Calculations on a surface Hf atom (bonded to 5 O, and to F of the adsorbate; 0.9 Å below the adsorbate-free surface's top heavy atom) beside intact adsorbed CHF3 on bare monoclinic HfO2(001) (coverage 0.95 per nm²) with PBEsol ΔSCF on r²SCAN+rVV10 geometries (remark: its lab check passed, but had no case like this; the surface is metastable, as it has a lower form; its calibration, in a metal, may not carry over; a bond of the surface opens; less sure for a transition metal in a compound) yield a BE(Hf 4f7/2) relative to E_vac of the surface prior to adsorption (single-line experimental calibration) of 21.70 eV.